Calculated properties

At the band alignment in G0W0 (on r²SCAN's bands) level, the (0001) surface of GaO (space group P63/mmc) shows a G0W0 ionization potential of 7.94 eV and an E_vac − E_CBM (G0W0, most stable face) of 5.53 eV.
At the r²SCAN+U level, K2V(PO4)2 (space group P-3, #147) shows a ρ of 2.80 g/cm^3 and a signed distance to the hull of all other phases (positive above) of 28 meV/atom.